| Formula | Symmetry | Theory | Remark | Electron effective mass [m_e] |
|---|---|---|---|---|
| Ca2SnS3 | #164 | WC | - | 0.31 |
| Pb4Sn2SeSTe4 | #8 | DFT-PBEsol | doubtful: the gap is so narrow that the bands may be inverted | 0.10 |